Computed values

At the r2SCAN level, boundary diffusion of Zr along the commensurate (coincidence) Cu(111)/3C-SiC(111) interface, Si termination (commensurate 13:9 interface supercell, rotated 13.9°, SiC strained -1.4%/-1.4%) (remark: this method missed its lab check; an idealized interface) shows an energy of the substitutional Zr above the most stable state of Zr there of 0.00 eV.

According to r2SCAN, Zr diffusion along the Σ3 (112)[1-10] symmetric tilt grain boundary in fcc Cu (remark: this method missed its lab check) has an energy of the substitutional Zr above the most stable state of Zr there of 0.00 eV, an energy of the pair of substitutional Zr and a vacancy on Cu sites above the most stable state of Zr there of 0.33 eV and an energy of the Zr interstitial or interstitialcy above the most stable state of Zr there of 1.01 eV.